At the PBEsol level, Fe$_\text{Co}$ in CoSi$_2$ (space group Fm-3m, no. 225) (remark: not checked against measurements) shows an E$_f$ − E$_f$,min for Fe sites, Co-rich limit bounded by zero native defect formation energy of 0.64 eV, an E$_f$ − E$_f$,min for Fe sites, Si-rich limit bounded by zero native defect formation energy of 0.00 eV and a formation energy relative to the most stable Fe site, at the midpoint of the chemical potential range of 0.22 eV.